Calculated properties

Zr3Ge3N8 in C2, under biaxial strain of -0.5% in the (100) plane by GGA-PBEsol -> atomic volume 12.6 Å³ per atom
Ni2Cu3 in C2/m, under biaxial strain of +0.75% in the (100) plane by GGA-PBE -> atomic volume 11.5 Å³ per atom